With RPBE on rescaled PBEsol geometries, we obtain for the (3-1-20) surface of Ru (space group P63/mmc) (unreconstructed, terrace ending in a close pair of planes, vicinal to (10-10), second lowest-energy edge termination in PBEsol, whose least coordinated atom is Ru with 5 neighbours) (remark: not checked against measurements) a vacuum work function of 4.14 eV. When Ru (hcp, P63/mmc) is measured, the work function is 4.71 eV (298 K).
With r²SCAN-D4/SMD//B3LYP-D4, we obtain for Si–N bond cleavage by HF together with H₃O⁺ in the silicon nitride cluster model Si(OH)₃-NHSi(OH)₃ in aqueous solution (1 M pre-complexed etchant, +3 explicit H2O, associative route) (remark: this method missed its lab check) a relative Gibbs energy of the pre-reactive complex (25 °C, separated reactants as zero) of 15.6 kJ mol⁻¹, a Gibbs energy of the addition intermediate at 25 °C measured from the isolated reactants of -30.9 kJ mol⁻¹, a Gibbs energy at 25 °C of the second transition state, where the silicon–nitrogen bond breaks, referenced to infinitely separated reactants of -10.8 kJ mol⁻¹ and a G_rel of the product complex (25 °C, reference: infinitely separated reactants) of -77.5 kJ mol⁻¹.
Calculations on aluminum interstitial in amorphous Al₂O₃ (charge q = +1, EF − E_VBM = Eg/2, mean of the per-cell minimum-energy sites) with r²SCAN+rVV10 on r²SCAN geometries (remark: not checked against measurements; a learned potential made the glass) yield a solution energy relative to bulk Al of -0.37 eV and an incorporation energy relative to an isolated Al atom of -4.11 eV.
Calculations on an isolated pair of neutral Ca and Zn atoms (lowest electronic state found) with scalar-relativistic r²SCAN yield an energy of the second-lowest electron configuration found relative to the lowest at r = 0.25 Å of 0.85 eV, an energy of the second-lowest electron configuration found relative to the lowest at r = 0.45 Å of 0.59 eV, an energy of the second-lowest electron configuration found relative to the lowest at r = 0.5 Å of 0.64 eV, an energy of the second-lowest electron configuration found relative to the lowest at r = 1.3 Å of 0.97 eV, an energy of the second-lowest electron configuration found relative to the lowest at r = 1.4 Å of 0.82 eV and an energy of the second-lowest electron configuration found relative to the lowest at r = 1.5 Å of 0.65 eV.
With PBEsol + Boltzmann transport with electron-phonon scattering, we obtain for NiAs-type PtBi (space group P63/mmc) (remark: the same calculation in r2SCAN missed its lab check) a ρph along the a axis at 295 K of 9.59 μΩ-cm, a phonon-limited electrical resistivity along c at 295 K of 14.4 μΩ-cm, a 295 K lattice-scattering resistivity ρph (harmonic mean over the three principal axes) of 10.8 μΩ-cm and a carrier mean free path of the electrons at 295 K, as the ρλ product over the electron-phonon resistivity of 8.99 nm.
With r2SCAN, we obtain for an aluminum–silicon defect pair (AlSi–SiN) in β-Si₃N₄ (charge q = +2, host site N (CN 3, d(N–Si) = 1.73 Å)) (remark: such values missed their lab check) a N 1s BE(defective) − BE(pristine), initial state only, single atom, higher-valued of 2 kinds of site at 4.2 Å from the defect centre of 1.18 eV.
With r²SCAN+rVV10, we obtain for polar orthorhombic (space group No. 29) Hf₀.₅Zr₀.₅O₂ co-substituted with La (6.25% of cation sites) and Ti (3.12% of cation sites) plus compensating O-site vacancies (1.56% of O sites) (stress-free, one SQS (Zr₁₅Hf₁₄La₂TiO₆₃), homogeneous switching, polar layers become spacers and spacers become polar) a cell volume per cation at the saddle point of 34.08 Å3 and a calculated band gap (at the transition state) of 3.58 eV.
Calculations on the band of the O-H stretch of OH bonded to Si (one mode per cell) at the reacting site before the step O-SiH3* + H2O → O-SiH2(OH)* + H2 (earlier: SiH3(NiPr2) binds at O-H and loses NiPr2 as HNiPr2) on α-cristobalite SiO2(101) with 4.9 single silanols per nm² (1.6 nm² cell) with PBEsol yield an avg. bond length (stretching bonds) of 0.979 Å.
Calculations on H₂O on hydroxylated bixbyite Y₂O₃(111) with 3.1 bridging OH per nm² (coverage 0.52 per nm², reacted: split into OH (on Y) and H (on O), 1 O-H bond opened) with HSE06-D3//r²SCAN+rVV10 (remark: not checked against measurements; other products may be lower) yield an adsorption energy with surface reaction, referenced to the gas-phase molecule (exothermic negative) of -1.12 eV.
Calculations on the reaction CH3C(CH)N* + O* → CH3C(C)N* + OH* on Mo(321) with r²SCAN+rVV10//rev-vdW-DF2 (remark: the same calculation in rev-vdW-DF2 missed its lab check) yield an activation energy relative to the separately adsorbed reactants of 1.40 eV.
With HSE06 (relaxed in HSE06), we obtain for oxygen vacancy (V_O) in amorphous indium gallium zinc oxide with In:Ga:Zn = 2:1:1 (independent structural model 4 with 171 atoms) (remark: a learned potential made the glass; not checked against measurements; the RPA puts such levels lower in energy; corrected for the glass's own relaxation) an energy of the conduction band minimum relative to the (+2/0) transition level, between each charge state's most favourable site of -0.32 eV.
Calculations on the reaction Ti(N(CH3)2)2* → Ti(CH3NCH2)(N(CH3)2)* + H* on Si-terminated TiSi(210) (axes b < c < a) with rev-vdW-DF2 (remark: this method missed its lab check; the barrier may be too low, as DFT didn't follow the whole path) yield an Ea from the adsorbed reactant of 0.67 eV.
Calculations on Ti substituting for Si and paired with an Si self-interstitial in Ti₅Si₃ (space group P6₃/mcm, hexagonal) (minimum-energy arrangement from the configurations searched) with r²SCAN + dilute-defect thermodynamics with r²SCAN vibrations (remark: not checked against measurements; uses lower magnetic states in which it wasn't relaxed) yield a log10 of the equilibrium defect site fraction (per lattice site) at 400 °C, on-stoichiometry of -19.1, a log10 of the equilibrium defect concentration per lattice site at 400 °C with 0.2 at.% excess Si of -24.6 and a log10 of the equilibrium defect concentration per lattice site at 400 °C with 0.2 at.% excess Ti of -15.7.
With rev-vdW-DF2, we obtain for a 6-atom Ru cluster on the bare MgO(100) surface (most stable configuration found, no reaction with the surface) (remark: the same calculation in r2SCAN+rVV10 missed its lab check) a binding energy per atom relative to isolated adatoms (positive = bound) of 3.10 eV, a binding energy of one atom to the rest of the adsorbed cluster, relative to an isolated adatom (positive if bound) of 4.84 eV, a formation energy per atom with respect to bulk metal of 2.62 eV, a binding energy per atom relative to free atoms (positive = bound) of 4.54 eV, an E_4 + E_2 − EN (adsorbed clusters, N the total number of atoms) of 6.00 eV and an E_3 + E_3 − EN (adsorbed clusters, N the total number of atoms) of 6.59 eV.
With r²SCAN-D4//PBE0-D3(BJ), we obtain for the gas-phase reaction [CoCl2]2 → 2 CoCl2 (remark: not checked against measurements; a ground state's spin is unsure) a 298 K dissociation enthalpy of 126.3 kJ mol⁻¹.
Calculations on a tungsten-for-silicon substitution (WSi) in 4H-SiC (space group P6₃mc, hexagonal) (4H polytype, charge +1, spin 1/2, on the quasi-cubic site of Si, about Cs symmetry, nucleus: Si with 4 C at 1.88 to 1.91 Å, 3.17 Å from the atom with the most spin, mean of 2 alike) with HSE06 yield a ∫(ρ↑ − ρ↓) dV over the atom's Voronoi cell of 0.008 electrons, a s-orbital spin population in the atom's PAW sphere of 0.002 electrons and a local p-channel spin population (PAW-sphere projection) of 0.003 electrons.
With r²SCAN+rVV10, we obtain for polar orthorhombic (Pca21) ZrO2 with Sr on 3.12% of the cation sites and compensating vacancies on 1.56% of the O sites (clamped to the polar phase's (111) plane at -3% biaxial strain, in its own lowest orientation, one quasi-random Zr31SrO63 cell) an average QTAIM atomic charge of Sr of 1.58 e, an average QTAIM atomic charge of Zr of 2.68 e and an average QTAIM atomic charge of O of -1.34 e.
Calculations on O interstitial in amorphous In-Ga-Zn-O (In:Ga:Zn = 2:3:1) (charge 0, as a peroxide ion, with O bonded to Ga at 2.11 Å, In at 2.20 Å, In at 2.54 Å, and O bonded to Ga at 2.16 Å, In at 2.17 Å, In at 2.48 Å) with r2SCAN (remark: a learned potential made the glass) yield an O–O bond length of 1.485 Å, a highest local vibrational mode frequency of the defect (harmonic, frozen host) of 885 cm⁻¹ and a mean Bader charge on those oxygen atoms of -0.72 e.
Calculations on the gas-phase reaction TaF4(OtBu) → TaF4(OH) + Me2C=CH2 with r²SCAN-D4//PBE0-D3(BJ) (remark: not checked against measurements) yield a ΔH(298 K) of reaction of 86.5 kJ mol⁻¹.
Calculations on an O vacancy with added N near the interface of amorphous HfO2 on monolayer WSe2 (a-HfO₂ side of interface 1, d = 2.0 Å) with HISS (remark: one site in one model; a metastable level in HSE06; includes a wider rearrangement of the stack; the same calculation in HSE06 missed its lab check) yield a Fermi level at the +1/0 charge-state crossover, relative to the monolayer WSe₂ VBM of 0.46 eV.
Calculations on a hydroxyl's O at interstitial H (charge -1; with two electrons trapped on metals) in amorphous indium-gallium oxide (2:1 In:Ga) with HSE06 ΔSCF on r²SCAN geometries (remark: a learned potential made the glass; some sites may ionize in a larger cell; some sites aren't minima in HSE06; some sites include a lasting rearrangement of the glass; most sites are probably less stable than at charge +1) yield an intersite spread in the chemical shift of the O 1s photoelectron binding energy (1σ, 8 sites) of 0.76 eV.
With B2GP-PLYP-D3(BJ)//ωB97X-D3(BJ), we obtain for the gas-phase dissociative ionization e⁻ + GeCl3(NHtBu) → GeCl2(NHtBu) + Cl⁺ + 2 e⁻ (remark: not checked against measurements) a thermochemical onset at 0 K of 16.71 eV.
With r²SCAN+rVV10, we obtain for the etch step (*Ge)(*Si)(*SiCl)SiCl → the surface without it + SiCl2(g) (SiCl2 leaving, with its neighbour's Cl; Ge in place of one of the site's Si neighbours) on Si(100)-(2×1):Cl with one Cl on each dimer atom (1.18 nm² surface cell) (remark: for the first to leave a perfect terrace) a ZPE(separated products) − ZPE(reactants) of -0.13 eV.
Calculations on the gas-phase reaction Ir(iPr-amd)(CO)2 → Ir(CO)2 + iPr-amd (iPr-amd: N,N'-diisopropylacetamidinato) with a collision-limit estimate on ωB97M(2)//PBE0-D3(BJ) (remark: not checked against measurements; spin-orbit coupling is treated only roughly) yield an upper-limit estimate of log10(k∞ / s⁻¹) at T = 200 °C of -31.0, an upper-limit estimate of log10(k∞ / s⁻¹) at T = 300 °C of -22.2 and an upper-limit estimate of log10(k∞ / s⁻¹) at T = 400 °C of -15.9.
Calculations on the reaction AlH₂(OH)(g) → AlH₂(g) + OH(g) with CCSD(T)//ωB97X-D3(BJ) (remark: not checked against measurements) yield a dissociation energy at 0 K of 5.58 eV.
Calculations on the Ar + K system (two neutral atoms in free space) (putative electronic ground state) with scalar-relativistic r²SCAN yield an energy of the second-lowest electron configuration found relative to the lowest at r = 0.15 Å of 0.60 eV, an energy of the second-lowest electron configuration found relative to the lowest at r = 0.25 Å of 0.62 eV, an energy of the second-lowest electron configuration found relative to the lowest at r = 0.3 Å of 0.79 eV, an energy of the second-lowest electron configuration found relative to the lowest at r = 0.35 Å of 0.58 eV, an energy of the second-lowest electron configuration found relative to the lowest at r = 0.4 Å of 0.32 eV and an energy of the second-lowest electron configuration found relative to the lowest at r = 0.5 Å of 0.53 eV.
Calculations on a Si dangling bond (backed by two Si and one O) with P in place of the Si near the interface of HfO2 on Si(001) (at a depth of 0.6 Å in Si, measured from interface 2 between its lower (001) face and HfO₂) with HSE06 (remark: one site in one model; one charge is only metastable; this method missed its lab check) yield an ε(+1/0) − E_VBM, Si of -0.43 eV.
Calculations on gaseous Ru(EtCp)2 with PBE0-D3(BJ) yield a shortest bond length from the central Ru to a ligand C atom of 2.168 Å, a r_max(Ru–C) between the central atom and its ligands of 2.179 Å, an IAO charge on the central Ru of 0.58 e and a Bader partial charge on the central ruthenium atom of 0.61 e.
With r²SCAN+rVV10//rev-vdW-DF2, we obtain for the reaction CH2CH* → CH2C* + H* on Pt(111) (remark: the same calculation in rev-vdW-DF2 missed its lab check) an Ea from the adsorbed reactant of 0.36 eV.
Calculations on tricarbonyl(trimethylenemethane)ruthenium adsorbed on a full inhibitor layer of butanal (bound by butanal → C4H7O* + ½ H2; 4.0 per nm²) on bare W(110) slab (1.48 nm² supercell) with r²SCAN+rVV10 (remark: not checked against measurements) yield an E_ads of the molecule (negative = bound) of -0.44 eV.
Calculations on scission of RhH(PF₃)* into Rh(PF₃)* and H* on Si-terminated MnP-type RhSi(011) (cell axes ordered b < a < c) with harmonic transition-state theory on r²SCAN+rVV10//rev-vdW-DF2 (remark: the same calculation in rev-vdW-DF2 missed its lab check on barriers) yield a log₁₀ of the forward rate constant kf (s⁻¹) at 200 °C of 4.9, a log₁₀ of the forward rate constant kf (s⁻¹) at 300 °C of 6.3, a log₁₀ of the forward rate constant kf (s⁻¹) at 400 °C of 7.4 and a 300 °C reverse rate constant per site at unit coverages, log10(k/s⁻¹) of 8.2.
Calculations on a single Ru adatom on the Ta(110) surface whose outermost layer is one-quarter In with transition-state theory on PBEsol with r²SCAN+rVV10's prefactor (remark: not checked against measurements; the added element's arrangement is assumed; the prefactor is assumed, and may be tenfold off) yield a rate constant kex(25 °C) per path for exchange with a surface atom of 3.3e-13 s⁻¹, a rate constant kex(100 °C) per path for exchange with a surface atom of 3.4e-08 s⁻¹, a rate constant kex(250 °C) per path for exchange with a surface atom of 0.018 s⁻¹ and a rate constant kex(400 °C) per path for exchange with a surface atom of 26 s⁻¹.